Within RPBE//r²SCAN+rVV10, the reaction Si-H* + AlMeCl2 → Si-AlCl2* + CH4 (ligand exchange on a hydrogen-ended surface) on Si(100)-(2×1), with one H on each dimer atom (1.18 nm² cell) (remark: not checked against measurements) is found to have an activation barrier (from the adsorbed state) of 1.35 eV, a transition-state energy (relative to the separated reactants) of 1.47 eV, a reverse barrier (from the adsorbed products) of 1.59 eV and an overall barrier (largest rise from any state to a later one, desorption included) of 1.47 eV.
The etch step (*O)Si(OH)3 + H2O(g) → *OH + Si(OH)4(g) (H2O breaking the last Si-O back bond; once the site has reacted with 2 H2O) on amorphous SiO2 with a free OH density of 1.4 nm⁻² (at the silicon atom originally bound to oxygen at 1.62, 1.63, 1.63 and 1.64 Å, with the 1.64 Å bond being cleaved, 1.45 nm² slab model) was studied in r²SCAN+rVV10 (remark: this method missed its lab check on barriers; a higher saddle may lie on the way; one patch of a glass that a learned potential made; one site of one small amorphous model; the barrier may be largely the molecule's release from another site; the surface is metastable, as it has a lower form), where its activation barrier (from the adsorbed state) equals 2.00 eV, its transition-state energy (relative to the separated reactants) equals 0.64 eV, its reverse barrier (from the adsorbed products) equals 0.98 eV and its overall barrier (largest rise from any state to a later one, desorption included) equals 2.18 eV.
The etch step (*Ge)(*GeH)GeF2 + HF(g) → (*GeH)GeF3 + *GeH (HF breaking the Ge-Ge back bond; once the site has reacted with 1 HF) on hydrogen-terminated germanium (110) with one Ge-H bond per top-layer atom (lateral cell size: 1.36 nm²) was studied in r²SCAN+rVV10 (remark: this method missed its lab check on barriers; a higher saddle may lie on the way), where its activation barrier (from the adsorbed state) equals 1.52 eV, its transition-state energy (relative to the separated reactants) equals 1.11 eV and its reverse barrier equals 1.67 eV.
Within rev-vdW-DF2//r²SCAN+rVV10, the reaction N-H* + SiH3(NiPr2) → N-SiH3* + HNiPr2 (first ligand exchange) on amorphous Si3N4 with 4.3 NH2 and 4.3 NH per nm² (1.16 nm² cell) (remark: r2SCAN+rVV10 missed its lab check on barriers; its edge-sharing tetrahedra may be unusually reactive; one patch of a glass that a learned potential made) is found to have an activation barrier (from the adsorbed state) of 1.15 eV, a transition-state energy (relative to the separated reactants) of 0.51 eV, a reverse barrier (from the adsorbed products) of 1.37 eV and an overall barrier (largest rise from any state to a later one, desorption included) of 1.15 eV.